Computed values

optB88-vdW predicts that SnMnCu₂ [Cmcm] has a density of states within about 0.2 eV of the Fermi level of 0.520 states/eV per atom, a spin polarisation near the Fermi level of -25.68 % and a largest spin moment on one atom of 3.365 μB. When SnMnCu2 (Heusler, Fm-3m) is measured, the ordered moment is 4.1 μB (for Mn).
PBE+D3(BJ) predicts that copper gallium oxide [P3m1] has a density of states within about 0.2 eV of the Fermi level of 0.406 states/eV per atom and a mean Fermi velocity of 1.262 10⁵ m/s.
revTPSS predicts that BiNbSrKO₆ [F4̄3m] has a density of states within about 0.2 eV of the Fermi level of 0.176 states/eV per atom.
AM05 predicts that AgAl [R-3m] has a density of states within about 0.2 eV of the Fermi level of 0.336 states/eV per atom, a Drude plasma energy (mean over directions) of 8.073 eV, a Drude plasma energy (in the basal plane) of 8.492 eV, a Drude plasma energy (along c) of 7.162 eV, a resistivity times mean free path, ρλ (mean over directions) of 8.699 10⁻¹⁶ Ω m² and a resistivity times mean free path, ρλ (in the basal plane) of 7.651 10⁻¹⁶ Ω m².
LDA gives hcp yttrium [P6₃/mmc] a density of states within about 0.2 eV of the Fermi level of 1.896 states/eV per atom and a mean Fermi velocity of 2.995 10⁵ m/s.
PBEsol gives Al₂Cu₃Co₂ [R3m] a density of states within about 0.2 eV of the Fermi level of 0.753 states/eV per atom, a spin polarisation near the Fermi level of -49.23 % and a largest spin moment on one atom of 1.622 μB.
MS2 predicts that LiInO [P4/mmm] (at 5 GPa) has a density of states within about 0.2 eV of the Fermi level of 0.139 states/eV per atom.
PBE gives Al₂CoIr [P4/mmm] (+2% uniaxial strain along [110]) a density of states within about 0.2 eV of the Fermi level of 0.242 states/eV per atom, a mean Fermi velocity of 5.184 10⁵ m/s, a spin polarisation near the Fermi level of 31.56 % and a largest spin moment on one atom of 0.395 μB.
PBE gives AuPdTi₂ [Pmm2] (+1.5% uniaxial strain along [001], other dimensions held) a density of states within about 0.2 eV of the Fermi level of 1.127 states/eV per atom, a mean Fermi velocity of 2.642 10⁵ m/s, an energy relative to the unstrained cell of 2.663 meV/atom and a uniaxial stress, positive in tension of 3.339 GPa.
r2SCAN gives TiB [Pnma] a density of states within about 0.2 eV of the Fermi level of 0.449 states/eV per atom.
PW91 gives MnCoLi₂O₄ [I4̄m2] a density of states within about 0.2 eV of the Fermi level of 0.348 states/eV per atom, a spin polarisation near the Fermi level of -19.71 % and a largest spin moment on one atom of 3.301 μB.
PBE gives HfMoZr₂Si₄ [Pm] a density of states within about 0.2 eV of the Fermi level of 0.537 states/eV per atom.
PBEsol gives NbWO5 [I4mm] (at 8 GPa) a density of states within about 0.2 eV of the Fermi level of 0.257 states/eV per atom.
r2SCAN gives Sn₂Ag₅Hf [Pmm2] (+2% biaxial strain in the (100) plane, other dimensions held) a density of states within about 0.2 eV of the Fermi level of 0.369 states/eV per atom, an energy relative to the unstrained cell of 9.040 meV/atom and a mean in-plane stress, positive in tension of 3.581 GPa.
optB88-vdW gives a sheet of MoNbSe₃Te a density of states within about 0.2 eV of the Fermi level of 0.683 states/eV per atom.
PBE gives L12 Co₃Ta [Pm3̄m] a density of states within about 0.2 eV of the Fermi level of 1.003 states/eV per atom and a mean Fermi velocity of 2.493 10⁵ m/s.
PBEsol gives Al₄Cu₂NiPt [Pmmm] a density of states within about 0.2 eV of the Fermi level of 0.248 states/eV per atom.
rSCAN gives cobalt monoboride [Pnma] (at 5 GPa) (remark: doubtful) a density of states within about 0.2 eV of the Fermi level of 0.171 states/eV per atom.
r2SCAN+rVV10 gives CdZr₄GeC₂ [P6̄m2] a density of states within about 0.2 eV of the Fermi level of 0.428 states/eV per atom.
PBE+D3(BJ) predicts that Al2Se2Te [R3m] has a density of states within about 0.2 eV of the Fermi level of 0.211 states/eV per atom.
PBE predicts that Pb₃Si₅ [Pmm2] (-0.5% uniaxial strain along [100]) has a density of states within about 0.2 eV of the Fermi level of 0.227 states/eV per atom.
LDA predicts that GaNi₆Si [P4/mmm] (+1% uniaxial strain along [110]) has a density of states within about 0.2 eV of the Fermi level of 0.930 states/eV per atom, an energy relative to the unstrained cell of 0.797 meV/atom and a uniaxial stress, positive in tension of 2.533 GPa.
PBEsol predicts that Zr₃HfC₂N₂ [Cm] has a density of states within about 0.2 eV of the Fermi level of 0.258 states/eV per atom.
PBEsol predicts that AlIn₅Pt₃ [P3m1] has a density of states within about 0.2 eV of the Fermi level of 0.375 states/eV per atom.